First-principles data

crystal & symmetry & system & functional & result \\
\hline
α-calcium & - & shear strain of +4.5% between the [001] and [110] directions & MEAM (force field) & total energy per atom referenced to zero strain 2.779 meV per atom; shear stress τ 0.455 GPa \\
ordered Mg$_{0.75}$Zn$_{0.25}$O & I4/mmm, #139 & ε$_{biax}$ = +1.2% in the (001) plane & rigid-ion Morse (force field) & total energy per atom referenced to zero strain 2.630 meV per atom; mean biaxial stress (tension positive) 3.616 GPa \\